Computed values

We ran PBEsol ΔSCF on r2SCAN+rVV10 geometries on a surface Zr atom (bonded to 6 O, and to N of the adsorbate; 1.2 Å below the adsorbate-free surface's top heavy atom) beside reacted Ta(NtBu)(NEt2)3 (split into C12H29N3Ta (on O and Zr) and C4H10N (on Zr)) on clean monoclinic ZrO2(-111) surface (adsorption density 0.56 nm⁻²) (remark: its lab check passed, but had no case like this; its calibration, in a metal, may not carry over; other products may be lower; less sure for a transition metal in a compound) and found that its Zr 3d5/2 binding energy (referenced to the vacuum level of the adsorbate-free surface, calibrated to one measured line) is 185.91 eV.